DFT results

## Co3Fe2Ge [P-3m1]
DFT (PBEsol) results
remark: doubtful
electronic density of states near the Fermi level (within about 0.4 eV): 0.929 states/eV per atom
electron spin polarization in an energy window around E_F: -56.65 %

## IrNi2Ge2Si [P4mm]
DFT (PBEsol) results
electronic density of states near the Fermi level (within about 0.4 eV): 0.550 states/eV per atom
Hill shear modulus: 52.72 GPa
modulus of elasticity (Hill average): 143.7 GPa
elastic modulus C11: 217.9 GPa
elastic modulus C12: 145.3 GPa
elastic modulus C13: 141.8 GPa

## Bi2AlZr3Hf3 [P-62m]
LAK results
electronic density of states near the Fermi level (within about 0.4 eV): 0.340 states/eV per atom

## V3Zr3HfN7 [R3m]
SG4 results
electronic density of states near the Fermi level (within about 0.4 eV): 0.562 states/eV per atom

## GaCoRhNb [I-4m2], neutral Co_Nb center, 32-atom host supercell
HSE06 hybrid DFT results
electronic density of states near the Fermi level (within about 0.4 eV): 0.207 states/eV per atom

## Ti3WHfC5 [R3m], neutral Ti_W center, 40-atom host supercell
r2SCAN meta-GGA results
electronic density of states near the Fermi level (within about 0.4 eV): 0.217 states/eV per atom

## TaMo2TiSe8 [Pmm2], Sb_Mo center (site 2 of 2), site fraction 1/8
HSE06 hybrid DFT results
electronic density of states near the Fermi level (within about 0.4 eV): 0.276 states/eV per atom

## ordered Zr0.2Ti0.8Fe [P4/mmm]
r2SCAN meta-GGA results
electronic density of states near the Fermi level (within about 0.4 eV): 0.389 states/eV per atom

## AlLa3N [R-3m], O_N center, site fraction 1/7
r2SCAN meta-GGA results
electronic density of states near the Fermi level (within about 0.4 eV): 0.507 states/eV per atom

## Ga4Co2Zr3 [P-6]
r²SCAN+rVV10 results
electronic density of states near the Fermi level (within about 0.4 eV): 0.509 states/eV per atom

## Zn2Au2LaBa [P-3m1]
DFT (PBEsol) results
electronic density of states near the Fermi level (within about 0.4 eV): 0.693 states/eV per atom

## Sn7Ge6Si3 [P3m1]
DFT (PBEsol) results
electronic density of states near the Fermi level (within about 0.4 eV): 0.174 states/eV per atom

## RhZrMg2 [F-43m]
optB88-vdW results
electronic density of states near the Fermi level (within about 0.4 eV): 0.866 states/eV per atom

## MnTe2 [Cmcm], neutral V_Mn center, 24-atom host supercell
r²SCAN+rVV10 results
electronic density of states near the Fermi level (within about 0.4 eV): 0.275 states/eV per atom
electron spin polarization in an energy window around E_F: 0.14 %
net magnetic moment of the simulation cell (spin only): 3.677 Bohr magnetons
maximum site-projected spin moment: 3.840 Bohr magnetons

## Al5AgNi4 [P4/mmm], neutral Ni_Ag center, 40-atom host supercell
DFT (PBEsol) results
electronic density of states near the Fermi level (within about 0.4 eV): 0.378 states/eV per atom

## Sn3TaS2Se6 [P3m1], neutral V_Ta center, 48-atom host supercell
r2SCAN meta-GGA results
electronic density of states near the Fermi level (within about 0.4 eV): 0.197 states/eV per atom

## CuNiTi4 [P4/mmm]
r²SCAN+rVV10 results
electronic density of states near the Fermi level (within about 0.4 eV): 0.705 states/eV per atom

## CrB-type ScSi, Hf_Sc center, site fraction 1/14
r²SCAN-L results
electronic density of states near the Fermi level (within about 0.4 eV): 0.515 states/eV per atom

## FePd6Al [P4/mmm], Pb substituting for Al, 1 in 4
DFT (PBEsol) results
electronic density of states near the Fermi level (within about 0.4 eV): 0.805 states/eV per atom
electron spin polarization in an energy window around E_F: -14.70 %
net magnetic moment of the simulation cell (spin only): 17 Bohr magnetons
maximum site-projected spin moment: 3.308 Bohr magnetons

## AlZnPdBa [R3m], neutral Pd_Zn center, 32-atom host supercell
optB88-vdW results
electronic density of states near the Fermi level (within about 0.4 eV): 0.679 states/eV per atom

## Sc2Ca2Sb2P [I4/mmm], neutral V_Sc center, 35-atom host supercell
DFT (PBEsol) results
electronic density of states near the Fermi level (within about 0.4 eV): 0.449 states/eV per atom

## MoTa4S3Se7 [Cm], N_S center (site 1 of 3), site fraction 1/9
MS1 results
electronic density of states near the Fermi level (within about 0.4 eV): 0.485 states/eV per atom

## NiSr2H5 [I4mm], neutral V_Sr center, 32-atom host supercell
r2SCAN meta-GGA results
remark: doubtful: a missing or small moment may come from starting with too little spin, or none
electronic density of states near the Fermi level (within about 0.4 eV): 0.194 states/eV per atom

## marcasite-type RuN2, Zn_Ru center, site fraction 1/8
MS-PBEl results
electronic density of states near the Fermi level (within about 0.4 eV): 0.326 states/eV per atom